First-principles data

PET-MAD-S 1.6 (machine-learned potential) predicts that the aluminum gallium nitride Al5Ga3N8 (space group No. 21) (uniaxial [100] strain of +1.5%, laterally clamped) has an energy relative to the unstrained cell of 3.343 meV/atom and a uniaxial stress, positive in tension of 8.145 GPa.

r²SCAN gives scheelite-type CaMoO4 (space group I41/a) (+4.5% shear strain between [110] and [001]) an energy relative to the unstrained cell of 3.096 meV/atom and a shear stress of 1.668 GPa.